First-principles data

PBEsol ΔSCF on r2SCAN geometries gives the point defect Be_Al in sapphire (Al2O3) (charge -1, atom: Al with 6 O at 1.87 to 1.95 Å, 3.1 Å from the defect) (remark: such values missed their lab check, which had only other elements) a ΔEB(Al 2p) relative to the perfect crystal of -0.92 eV.
r2SCAN with semicore states predicts that an O atom (bonded to 1 In and 2 Ga at 1.79 to 2.08 Å) in reduced-density amorphous InGaZnO4 (ρ = 4.75 g cm⁻³) (defect-free, melt-quenched sample 7) (remark: such values missed their lab check; a learned potential made the glass) has a C_Q(¹⁷O) of 4.52 MHz.
PBE0-D3(BJ)//ωB97X-D3(BJ) predicts that the gas-phase dissociative electron attachment e⁻ + BH2Et → BHEt + H⁻ (remark: not checked against measurements) has a thermochemical threshold at 0 K of 3.67 eV.
r2SCAN-D4//ωB97X-D3(BJ) predicts that the gas-phase dissociative electron attachment e⁻ + Rh(hfac)(cod) → Rh(hfac)⁻ + cod (cod: 1,5-cyclooctadiene, hfac: hexafluoroacetylacetonato) (remark: not checked against measurements) has a thermochemical threshold at 0 K of 2.23 eV.